Computed values

formula; space group; case; functional; result
tetragonal AgAuY; I4mm; -; PBEsol+SOC; DOS within ~0.2 eV of EF 0.375 states/eV per atom
Ni3AgSb2Bi; Cm; +1.5% uniaxial strain along [001], other dimensions held; r2SCAN meta-GGA; "DOS within ~0.2 eV of EF 0.426 states/eV per atom; E_strain 1.953 meV atom⁻¹; tension-positive uniaxial stress 2.312 GPa"
tetragonal AuPt4Ti5; P4/mmm; -; DFT-LDA; DOS within ~0.2 eV of EF 1.141 states/eV per atom
hexagonal MoHfN2; P-6m2; -; DFT-LDA; DOS within ~0.2 eV of EF 0.372 states/eV per atom
orthorhombic Al2AgPd6; Fmmm; -; r²SCAN+rVV10; DOS within ~0.2 eV of EF 0.326 states/eV per atom
Ti2Mn2Pt2AlGe; P-4m2; -; optB86b-vdW; "DOS within ~0.2 eV of EF 0.424 states/eV per atom; spin polarization near EF 11.35 %; largest local spin magnetic moment μ_spin 0.398 μ_B"
monoclinic NbK2Cl2Br4; C2/m; -; DFT (PBEsol); DOS within ~0.2 eV of EF 1.006 states/eV per atom
monoclinic AuAgIr8; P2/m; -; r²SCAN+SOC; DOS within ~0.2 eV of EF 0.830 states/eV per atom
Ta2Ru; C2/m; +1.2% uniaxial strain along [100]; DFT (PBEsol); "DOS within ~0.2 eV of EF 0.693 states/eV per atom; E_strain 1.306 meV atom⁻¹; tension-positive uniaxial stress 2.188 GPa"
TiCoPtAl; I-4m2; -; rev-vdW-DF2; "DOS within ~0.2 eV of EF 0.531 states/eV per atom; average Fermi velocity 2.213 10⁵ m/s"
hexagonal CrVP; P-62m; -; DFT (PBEsol); DOS within ~0.2 eV of EF 0.925 states/eV per atom
tetragonal Ag2V3; I4/mmm; in the unit cell of Ti3Ag2; r2SCAN meta-GGA; "DOS within ~0.2 eV of EF 0.884 states/eV per atom; polycrystalline shear modulus in the Voigt-Reuss-Hill approximation 31.00 GPa; Hill Young's modulus EH 78.59 GPa; C11 121.4 GPa; C12 29.62 GPa; C13 40.52 GPa"